Simulation summary

Within transition-state theory on r²SCAN+rVV10, the reaction Si-OH + H2S → Si-SH + H2O of one molecule with one Si-OH bond in SiO₂ glass with six Si atoms per OH group (represented by Si₃₆O₇₅H₆) (one 1.62 Å bond screened for low product energy, nearest neighbours 4 O for the attacked Si and 1 H plus 1 Si for the leaving O, whose bond angle is 118°) (remark: not checked against measurements; the glass is a bond-switching model; no tunnelling or back reaction) is found to have a log₁₀ A (pre-exponential factor A in s⁻¹, with zero-point correction, 25 °C) of 11.7, a common logarithm of the rate constant in s⁻¹ at T = 400 °C, given a molecule neighboring the bond of -4.5, a reaction rate per bond at 400 °C in equilibrium with a gas reservoir at 1 bar (log10 of the value in s⁻¹) of -6.7, a log₁₀ A (pre-exponential factor A in s⁻¹, with zero-point correction, 400 °C) of 11.3, a common logarithm of the rate constant in s⁻¹ at T = 900 °C, given a molecule neighboring the bond of 2.1 and a reaction rate per bond at 900 °C in equilibrium with a gas reservoir at 1 bar (log10 of the value in s⁻¹) of -1.8.
Within optB88-vdW//rev-vdW-DF2, Ir(C2H4)2Cp adsorbed on Ir(211) precovered with 1.6 (Cp) per nm² (periodic surface cell of 1.82 square nanometres) (remark: the same calculation in rev-vdW-DF2 missed its lab check on clean surfaces) is found to have a formation energy (against Ir(C2H4)2Cp(g)) of -2.81 eV and a change in adsorption energy relative to the clean surface (positive = weaker binding) of 1.93 eV.
Within r²SCAN+rVV10 + harmonic transition-state theory on rescaled rev-vdW-DF2 geometries and vibrations, inward diffusion of O at the Mo/Si-terminated tetragonal MoSi2(110) surface (the most weakly bound atom of an adsorbed layer of 9.3 O atoms/nm² (5 per cell), with the others left on the surface, from its most stable site on the surface to that up to 2.15 Å deep) (remark: not checked against measurements; a whole plane shifted sideways, so it may depend on the slab's size; the highest saddle may be that of a move along the surface; the saddle leads to a state with a displaced host atom; the saddle leads to a state with another adatom moved) is found to have a log₁₀(k/s⁻¹) at 200 °C of 1.2, a log₁₀(k/s⁻¹) at 300 °C of 3.3 and a log₁₀(k/s⁻¹) at 400 °C of 4.7.
a single P adatom on bare WC(0001), ending in W was studied in r²SCAN+rVV10, where its nearest-neighbour distance to W at the saddle point for the most facile hop equals 2.31 Å, its adatom z coordinate at the saddle point of the easiest hop, with the clean surface's topmost atom at z = 0 equals 1.86 Å, its q_Bader(TS), lowest-barrier hop equals -0.82 e and its Hirshfeld spin moment (absolute value) of the diffusing adatom at the top of the lowest hopping barrier equals 0.00 μ_B.
The band of the skeletal bend at N bonded to two C and Si (mixed with the rock of CH3 bonded to C; one mode per cell) at the reacting site after the step O-SiMe3* + SiH2(NEt2)2 → O-SiH2(NEt2)* + SiMe3(NEt2) (earlier: SiMe3(NMe2) binds at O-H and loses NMe2 as HNMe2) on SiO₂(101) (α-cristobalite, 4.9 single silanols/nm²) (slab model with a cell area of 1.6 nm²) was studied in r²SCAN+rVV10 (remark: the product may have lower forms; less sure, as it couples to atoms that were held), where its relative weight of the specified vibration in the band equals 61 %.
Within DD-PBE0 on HSE06 geometries, an O vacancy neighboring Y replacing Zr (V_{O}–Y_{Zr}) in zircon (ZrSiO₄) (charge 0, spin 1/2, about Cs symmetry, nucleus: Zr with 7 O at 2.08 to 2.25 Å, 3.14 Å from the atom with the most spin) (remark: this charge is never the stable one) is found to have a ⁹¹Zr nuclear quadrupole coupling constant (NQCC) of -46.2 MHz and a Voronoi spin population of the atom of 0.047 electrons.
Within HSE06, a N interstitial neighboring Mn replacing Ga (Nᵢ–Mn_{Ga}) in GaN (most stable configuration of each charge state) (remark: not checked against measurements) is found to have an acceptor ionization energy (0/-) of 2.38 eV, a d(ET − EV)/dp, 0/-1 level of -4 meV/GPa and a ∂(E_CBM − ε(0/-1))/∂P of 42 meV/GPa.
Within DD-r²SCAN, Fe replacing B (Fe_{B}) in c-BAs (total spin moment of 5 μB in the 0 charge state and 4 μB in the -1 charge state) (remark: the spin is unsure; such barriers missed their lab check, and real ones can be far lower) is found to have a classical h⁺ capture barrier (CCD curve crossing, q_initial = -1) of 1.94 eV and a Marcus hole-capture barrier, q = -1 of 2.06 eV.
A surface Hf atom (bonded to 6 O and H; 1.4 Å below the adsorbate-free surface's top heavy atom) beside intact adsorbed SiHMe3 on bare m-HfO₂(1̄11) surface (surface coverage 0.76 nm⁻²) was studied in HSE06 ΔSCF on r²SCAN+rVV10 geometries (remark: its lab check passed, but had no case like this; less sure for a transition metal in a compound), where its Hf 4f7/2 chemical shift referenced to the substrate's own Hf 4f7/2 line equals 0.07 eV.
A Hf atom (bonded to 7 O at 2.01 to 2.30 Å; 3.1 Å from the defect's centre; 3.1 Å into the monoclinic HfO2(010) from the electrode's outer plane) at interstitial H (2.1 Å into the monoclinic HfO2(010) from the electrode's outer plane) in a stack of TiN(001)/m-HfO₂(010)/TiN(001) stack with 7.5 extra O atoms per nm² was studied in r²SCAN (remark: one small model of the interface), where its hafnium net charge from Bader partitioning of the ground-state density equals 2.71 e and its change in the atom's electron count on creating its core hole, for bands within about 1 eV of the Fermi level equals 0.15.
Within PBEsol, perovskite BaTiO₃:Ca,Hf (1 Ca_Ba + 1 Hf_Ti per 8 f.u.) (one quasi-random atomic arrangement, lattice vectors frozen at their stress-free values, symmetry R3m, pseudo-cubic axes a, b, c from shortest to longest, one domain at 0 K) (remark: the same calculation in r2SCAN+rVV10 missed its lab check; the cell is polar, so this may be a frozen ferroelectric's response) is found to have an isotropic average of the static dielectric tensor of 58.8, a static dielectric constant ε0 in the a direction of 58.8, a static permittivity in the b direction of 58.8 and a static permittivity parallel to the c axis of 58.8.
Within ωB97M-V/C-PCM//B3LYP-D4, titanium–oxygen bond rupture by the combined action of HF and H₃O⁺ in water for the TiF₃–OSi(OH)₃ cluster representing titanium silicate (with 3 extra waters treated explicitly, 1 mol L⁻¹ preassembled etchant, metal first coordinates the incoming group) (remark: this method missed its lab check; includes the metal's uptake of water; the metal may hold too few waters; forms with a further bridge, which can be much lower, were left out) is found to have a G(reactant complex) − G(separated reactants) at 25 °C of -24.1 kJ/mol, a Gibbs free energy of the first transition state (Ti-F bond formation and H transfer) relative to the separated reactants at 25 °C of 7.4 kJ/mol, a relative free energy ΔG of IM1 at 25 °C (bond still intact, new ligand other than water at the metal centre, separated reactants taken as zero) of -32.2 kJ/mol, a G_rel of the 2nd TS (H transfer, 25 °C, reference: reactants at infinite separation) of -26.1 kJ/mol, a ΔG(separated reactants → Int2) at 25 °C, with the bond still intact and a new ligand other than water on the metal of -40.2 kJ/mol and a relative Gibbs energy of TS3 (Ti-O scission, 25 °C, separated reactants = 0) of -1.7 kJ/mol.